Calculated properties

* atomic Ru adsorbed on Al/Ru-terminated RuAl(110): r2SCAN+rVV10//rev-vdW-DF2 (remark: the same calculation in rev-vdW-DF2 missed its lab check; the slab's lower magnetic state isn't used) formation energy against Ru(s) 1.58 eV